{"formula": "CdZnSSe", "sg": "R3m", "case": "neutral Zn vacancy (site 2 of 4), 48-atom cell", "xc": "SOGGA", "remark": "doubtful: the moment doesn't fit the electron count, so bands are partly filled on this k-mesh", "net magnetic moment of the simulation cell (spin only) [Bohr magnetons]": 0.761, "maximum site-projected spin moment [Bohr magnetons]": 0.178}
{"formula": "Sn3Pt2S8Se2", "sg": "No. 156", "case": "antimony on the sulfur site (Sb_S) (site 5 of 8), 1 in 24", "xc": "optB88-vdW", "remark": "doubtful: it includes the strain energy of another functional's geometry", "substitution energy [eV]": 0.72}
{"formula": "YZrZn2", "sg": "Fm-3m", "case": "(110) surface, 9.6 Å film", "xc": "BEEF-vdW", "vacuum work function [eV]": 3.82}
{"formula": "TiAgIn", "sg": "C2/m", "case": "(100) surface, 14.3 Å film", "xc": "HSE06", "electronic density of states near the Fermi level (within about 0.2 eV) [states/eV per atom]": 0.367, "spin polarisation near the Fermi level [%]": 2.01, "maximum site-projected spin moment [Bohr magnetons]": 1.477}